Simulation summary

Within HSE06, AcHO$_2$ (space group P2$_1$/m) is found to have a minimum interatomic distance of 0.959 Å.
Within PBEsol, ZrVSe$_4$ (space group P2$_1$) is found to have a minimum interatomic distance of 2.435 Å.
Within r2SCAN, Pt5In (space group C2/m) is found to have a minimum interatomic distance of 2.800 Å.
Within r2SCAN, TaMo$_2$Si$_6$ (space group C2/m) is found to have a minimum interatomic distance of 2.612 Å.
Within r2SCAN, SnTaO3 (space group C2) is found to have a minimum interatomic distance of 1.924 Å.
AlCu (space group P21/m) was studied in r2SCAN, where its minimum interatomic distance equals 2.455 Å.
BiMnSe$_3$ (space group P2$_1$/m) was studied in PBEsol, where its minimum interatomic distance equals 2.428 Å.
Within r2SCAN, the (10$\bar{1}$0) Fe$_3$In surface (space group P6$_3$/mmc) (t$_{film}$ = 9.3 Å) (remark: doubtful: two programs disagree under PBEsol) is found to have a minimum interatomic distance of 2.377 Å.
YSbS3 (space group P21/m) was studied in HSE06, where its minimum interatomic distance equals 2.487 Å.
Ga2Al5N7 (space group C2/m) was studied in HSE06, where its minimum interatomic distance equals 2.009 Å.
Within PBEsol, Ca$_2$RuRhO$_6$ (space group C2/m) is found to have a minimum interatomic distance of 1.907 Å.
Within r2SCAN, RhPt$_2$Bi$_4$ (space group C2/m) is found to have a minimum interatomic distance of 2.770 Å.
Within r2SCAN, In$_5$AsSb$_4$ (space group Cm) is found to have a minimum interatomic distance of 2.661 Å.
Sc$_2$Ge$_2$Te$_5$ (space group Cm) was studied in r2SCAN, where its minimum interatomic distance equals 2.773 Å.
ScInZnSe$_3$ (space group P2$_1$/m) was studied in r2SCAN, where its minimum interatomic distance equals 2.420 Å.
Within PBEsol, the (001) La$_5$Ga$_2$ surface (space group C2/c) (t$_{film}$ = 8.7 Å) is found to have a minimum interatomic distance of 2.922 Å.
YAl3O6 (space group C2/c) was studied in HSE06, where its minimum interatomic distance equals 1.737 Å.
Au$_8$Ag$_3$ (space group C2/m) was studied in r2SCAN, where its minimum interatomic distance equals 2.896 Å.
Y2PtGa2 (space group C2/m) was studied in r2SCAN, where its minimum interatomic distance equals 2.531 Å.
Ca$_3$HfZr$_2$N$_6$ (space group C2/m) was studied in HSE06, where its minimum interatomic distance equals 2.236 Å.
Within PBEsol, V$_2$PtNi$_8$ (space group C2/m) is found to have a minimum interatomic distance of 2.421 Å.
Pt$_5$Sn (space group C2/m) was studied in r2SCAN, where its minimum interatomic distance equals 2.788 Å.
SrSn2Te3 (space group C2/m) was studied in r2SCAN, where its minimum interatomic distance equals 3.199 Å.
InCu$_3$Au$_4$Sn$_4$ (space group C2/m) was studied in r2SCAN, where its minimum interatomic distance equals 2.652 Å.